First-principles data

Crystal; Case; Functional; Remark; Result
gaseous InMe2(OH); name: hydroxodimethylindium; ωB97X-D3(BJ); -; "Hirshfeld atomic charge of In 0.67 e; Hirshfeld charge on each CH3 ligand -0.17 e; Hirshfeld charge on the OH ligand -0.33 e"
bare (110) face of tungsten; "HfCl4 adsorbed on a full inhibitor layer of trimethoxy(propyl)silane (bound by Si(nPr)(OMe)3 → SiC5H13O2* + CH2O* + ½ H2; 2.0 per nm²), 1.48 nm² periodic slab, gas held at 10 Pa"; transition-state theory on rev-vdW-DF2//r2SCAN+rVV10; "not checked against measurements; with estimated vibrations"; log10 of the equilibrium fractional coverage of the molecular (non-dissociated) precursor state at 250 °C, ignoring its reactions 0.0
free-standing (011) slab of polar orthorhombic (Pca21) ZrO2 with 8 cation layers; polar axis along c, 3 H2O adsorbed on each surface per 38 Å² cell; r2SCAN+rVV10; "not checked against measurements; sensitive to the arrangement of H"; ΔE_vac (P+ surface minus P− surface) -2.05 eV
oxygen vacancy near the a-SiO2/a-InGaZnO4 interface; 3.3 Å into the amorphous InGaZnO4 from interface 1, total charge +2, reaction: H in the O vacancy + H on a nearby anion → the vacancy + H2; r2SCAN + transition-state theory with a kT/h prefactor; "one path at one site in one model; not checked against measurements"; "log10(k_forward [s⁻¹]), ZPE included, at 125 °C -1.5; log10(k_forward [s⁻¹]), ZPE included, at 400 °C 4.6; log10 k_−1 (k_−1 in s⁻¹, reverse step, ZPE-corrected) at 125 °C 10.1; log10 k_−1 (k_−1 in s⁻¹, reverse step, ZPE-corrected) at 400 °C 11.5"
2×1-reconstructed clean Si(001); reaction BH3(g) → BH2* + H* (dissociative adsorption) at the two atoms of one dimer (bare Si and bare Si), 2.36 nm² surface cell; HSE06-D3(BJ)//r2SCAN+rVV10; not checked against measurements; "adsorption energy of the reactant before it reacts (negative values mean binding) -2.14 eV; product energy referenced to the separated reactants -2.07 eV"
gas-phase dissociation SiH2Et2 → SiH2Et + C2H5; -; PBE0-D3(BJ)//ωB97X-D3(BJ); not checked against measurements; bond dissociation energy (BDE) at 0 K 3.47 eV
HfO2 in the tetragonal P42/nmc structure with Cr replacing 18.8% of the cations, charge-balanced by vacancies on 4.69% of the O sites; zero pressure, one Hf26Cr6O61 SQS; r2SCAN+rVV10; "not checked against measurements; the tetragonal cell is distorted, and is tetragonal only on average"; "Hill-averaged bulk modulus 196 GPa; G_VRH 82 GPa"
bare (0001) face of ruthenium; "(2,4-dimethylpentadienyl)(ethylcyclopentadienyl)ruthenium adsorbed on a full inhibitor layer of butanal (bound by butanal → C4H7O* + ½ H2; 3.8 per nm²), less one molecule per cell,, 1.57 nm² periodic slab, gas held at 10 Pa"; transition-state theory on r2SCAN+rVV10; "not checked against measurements; with estimated vibrations"; log10 of the equilibrium fractional coverage of the molecular (non-dissociated) precursor state at 250 °C, ignoring its reactions -8.6